Calculations on the point defect V_Nb^{×} (site 1 of 4) in trigonal TaNb2CN2 (space group No. 156) (48-atom cell, μi = μi(pure element)) with r²SCAN+SOC (remark: doubtful: it includes the strain energy of another functional's geometry) yield an E_form of 3.67 eV.

Calculations on the point defect V_Sr^{×} (site 1 of 2) in trigonal Sr3HfAl2O9 (space group No. 164) (45-atom cell, μi = μi(pure element)) with r²SCAN yield an E_form of 10.14 eV.

Calculations on the point defect V_O^{×} (next to 2 Al) in tetragonal Ba2AlNbO6 (space group No. 123) (40-atom cell, μi = μi(pure element)) with GGA-PBEsol yield an E_form of 4.42 eV.

Calculations on the point defect Au_Zn^{×} in rhombohedral PdAu2Zn2 (space group No. 166) (35-atom cell, μi = μi(pure element)) with SevenNet-l3i5 (machine-learned potential) yield an E_form of 0.58 eV.

With r²SCAN, we obtain for the point defect Cu_S^{×} in orthorhombic BaLaCuS2Se (space group No. 63) (36-atom cell, μi = μi(pure element)) an E_form of 5.41 eV.

Calculations on the point defect Ni_i^{×} in trigonal K2PdNiH6 (space group No. 164) (30-atom cell, μi = μi(pure element)) with r²SCAN+rVV10 yield an E_form of 1.31 eV.

Calculations on the point defect V_Pt^{×} in orthorhombic Mg8Pt2Bi3 (space group No. 65) (26-atom cell, μi = μi(pure element)) with HSE (remark: doubtful: it includes the strain energy of another functional's geometry) yield an E_form of 3.22 eV.

Calculations on a neutral Ge-on-N antisite in Ca3GeN (space group Pm-3m) (35-atom cell, from the pure elements) with LDA (remark: doubtful: it includes the strain energy of another functional's geometry) yield an E_form of 3.72 eV.

Calculations on a neutral Xe interstitial in CsCdVCl6 (space group P312) (27-atom cell, from the pure elements) with r²SCAN+D3(BJ) (remark: doubtful: the cells may be in different spin or electronic states, so their differences needn't come from the stated change) yield an E_form of -0.10 eV.

With GGA-PBEsol, we obtain for the point defect V_N^{×} in rhombohedral AgNO3 (space group No. 167) (30-atom cell, μi = μi(pure element)) an E_form of 2.51 eV.

Calculations on the point defect Li_i^{×} in rhombohedral ordered Cs1.5Na1.5As (space group No. 166) (32-atom cell, μi = μi(pure element)) with r²SCAN yield an E_form of 0.32 eV.

Calculations on the point defect V_Pd^{×} (next to 4 Mn and 8 Pd) in tetragonal MnCoPd6 (space group No. 123) (32-atom cell, μi = μi(pure element)) with PET-OMat-S (machine-learned potential) yield an E_form of 1.51 eV.